- Sn₂GeSeTe₂(112̄0) surface (P3m1, #156), 4.3 Å thick layer: DFT-PBEsol mean distance to the nearest neighbour 2.745 Å, distance between the film's outermost nuclei 2.190 Å, shortest distance between two atoms 2.538 Å
- Al₂NiCoO₆ (R3, #146): PET-OMat-S (machine-learned potential) volume 9.1 Å³/atom
- Ge₃C(112̄0) surface (P3m1, #156), 7.2 Å thick layer: DFT-PBE ionization potential 4.43 eV
- Y₂GeSiO₇ (Cm, #8): MACE-MPA-0+D3(BJ) (machine-learned potential) bulk modulus 128 GPa
- wurtzite ZnSe (P63mc), (10-10) surface, 3.4 Å film: DFT-PBEsol electron affinity 3.44 eV [lab value: ZnSe (cubic, F-43m): electron affinity = 4.09 eV]
- Sc3AlN4 (C2/m), (010) surface, 7.7 Å film: DFT-PBEsol electron affinity 2.92 eV
- CdMg₂O₃(101̄0) surface (P3̄m1, #164), 5.4 Å thick layer: DFT-PBE electron affinity 2.70 eV
- rutile HfO₂: GLLB-SC calculated band gap 6.89 eV [lab value: HfO2 (phase not stated): band gap = 5.93 eV]
- ordered Sn₀.₅Si₀.₅O₂(100) surface (P4̄2₁m, #113), 11.3 Å thick layer: DFT-PBE mean distance to the nearest neighbour 1.776 Å, distance between the film's outermost nuclei 11.10 Å, shortest distance between two atoms 1.640 Å
- Al5PAs4 (Cm), (010) surface, 4.0 Å film: HSE06@PBE calculated band gap 2.68 eV
- In₂LaN₃ (P3̄m1, #164), neutral Nᵢ center, pure-element reservoirs, 24-atom supercell: r²SCAN+D4 (remark: doubtful: it includes the strain energy of another functional's geometry) formation energy 2.55 eV
- ZrGe₂Si₃O₁₂ (P1, #1): MACE-MPA-0+D3(BJ) (machine-learned potential) shear modulus (Hill average) 23.80 GPa, Young's modulus (Hill average) 58.60 GPa, highest zone-centre vibration of the computed cell 1054 cm⁻¹, Poisson's ratio (Hill average) 0.231, longitudinal speed of sound in a polycrystal 4.399 km/s, transverse speed of sound in a polycrystal 2.602 km/s
- PtTe (R-3m), Au substituting for Pt, 1 in 14: r²SCAN+rVV10 density of states within about 0.4 eV of the Fermi level 0.423 states/eV per atom
- NiCo₄Hf₅ (P4/mmm, #123), Sc_Hf center (site 3 of 3), with 20% scandium: DFT-PBEsol (remark: doubtful) lattice constant c 15.62 Å
- rock-salt BaS(110) surface (Fm3̄m, #225), 15.7 Å thick layer: PBE+D3(BJ) electron affinity 2.10 eV [lab value: BaS (cubic, Fm-3m): electron affinity = 0.84 eV (800 K)]
- NbTi₃N₄(110) surface (P4/mmm, #123), 4.3 Å thick layer: DFT-PBE mean distance to the nearest neighbour 2.103 Å, distance between the film's outermost nuclei 2.437 Å, shortest distance between two atoms 2.059 Å
- SbFeO₃ (R3c, #161), neutral V_O center, 30-atom supercell: DFT-PBEsol mean outward shift of the defect site's first shell of neighbours 0.133 Å, largest shift of a host atom 0.353 Å
- BiSbSe₃ (R3m, #160): optB86b-vdW (remark: doubtful: it includes the strain energy of another functional's geometry) formation energy -0.33 eV/atom
- zinc-blende GaN(110) surface (F4̄3m, #216), 15.9 Å thick layer: DFT-PBEsol surface energy 1.94 J/m2
- V₂NbTaO₁₀ (P1, #1): DFT-PBE (remark: doubtful: it includes the strain energy of another functional's geometry) energy of mixing from NbVO5 and TaVO5 in the Cm structure 2.173 meV/atom
- Al₂ScGa₃N₆ (P31m, #157): MACE-MPA-0+D3(BJ) (machine-learned potential) elastic constant C44 80.86 GPa, Poisson's ratio (Hill average) 0.275
- Ag₂LiNaCl₄ (Pmm2, #25), Ca_Li center, on 1 of 4 sublattice sites: DFT-PBEsol substitution energy -0.50 eV
- RuB2 (Pmmn), neutral Ru vacancy, 24-atom cell, B-rich: SevenNet-0 (machine-learned potential) formation energy 1.75 eV
- Hf2N2O (C2/c), (001) surface, 9.6 Å film: DFT (LDA) (remark: doubtful: it includes the strain energy of another functional's geometry) surface energy 2.48 J/m2